First-principles data

Compound & Space group & Functional & Result \\
\hline
SrCaAgF$_{5}$ & P2$_{1}$/c, #14 & r2SCAN & atomic volume 14.5 A^3/atom \\
Bi$_{2}$ZnZrO$_{6}$ & P-3m1, #164 & r2SCAN+rVV10 & total magnetic moment per atom 0.00 μ_B/atom \\
TaMn$_{3}$C & Pm-3m, #221 & r2SCAN & K$_{0}$ 211 GPa \\
Ba$_{6}$Si & P2$_{1}$/m, #11 & r2SCAN & density 3.66 g/cm^3; cohesive energy (E$_{coh}$) 2.59 eV/atom; density of states at the Fermi energy 0.68 per eV per atom \\
TbMnO3 & Pnma & r2SCAN & density 7.67 g/cm^3; formation energy with respect to competing phases -39 meV/atom \\
W$_{3}$BC$_{2}$ & P-6m2, #187 & r2SCAN & calculated bandgap 0.00 eV \\
Ba$_{2}$Y$_{2}$S$_{5}$ & I4/mmm, #139 & r2SCAN & total magnetic moment per atom 0.00 μ_B/atom \\
Li$_{5}$N & Pmmm, #47 & r2SCAN & atomic volume 14.4 A^3/atom \\